First-principles data

compound & symmetry & method & onset of direct absorption at 1 per μm [eV] & calculated onset above band gap [eV] & onset of direct absorption at 10 per μm [eV] & direct absorption at 589 nm [per μm] & efficiency of an ideal solar cell 0.5 μm thick by direct absorption [%] \\
\hline
NaLiCaCl4 & Imma, orthorhombic & r²SCAN+rVV10 shifted to the HSE06 gap & 7.12 & 0.22 & 7.69 & 0.00 & 0.0 \\
CsBaSbF6 & P3, trigonal & r²SCAN shifted to the HSE06 gap & 6.57 & 0.22 & 6.57 & 0.00 & 0.0 \\
C2H3CuN4S & P2_1/c, monoclinic & r²SCAN+rVV10 shifted to the HSE06 gap & 3.77 & 0.15 & 3.87 & 0.00 & 0.4 \\
Cs2LaLuS4 & P-3m1, trigonal & r²SCAN+rVV10 shifted to the HSE06 gap & 3.49 & 0.40 & 3.68 & 0.00 & 1.1 \\
C18H16Cl2N4Pd & P-1 & r²SCAN+rVV10 shifted to the HSE06 gap & 4.42 & 0.34 & 4.67 & 0.00 & 0.0 \\
ZnSb2O6 & P-31m & r²SCAN shifted to the HSE06 gap & 3.67 & 0.20 & 5.35 & 0.00 & 0.6 \\
C14H14CdN2O5S2 & C2/c, monoclinic & r²SCAN+rVV10 shifted to the HSE06 gap & 4.26 & 0.10 & 4.37 & 0.00 & 0.0 \\
KFeInF6 & C2/c & r²SCAN+U shifted to the HSE06 gap & 5.96 & 3.18 & 7.58 & 0.00 & 0.3 \\